MACE-MPA-0+D3(BJ) (machine-learned potential) run on monoclinic In3Sb3SeS8 (Cm) finished: shear modulus (VRH average) = 20.06 GPa, Young's modulus E in the Hill approximation = 51.73 GPa, maximum zone-centre phonon frequency ω_max of the modelled cell = 298.9 1/cm, VRH Poisson's ratio = 0.289
SevenNet-l3i5 (machine-learned potential) run on rhombohedral GaAl4As5 (R3m) finished: shear modulus (VRH average) = 30.59 GPa, Young's modulus E in the Hill approximation = 79.07 GPa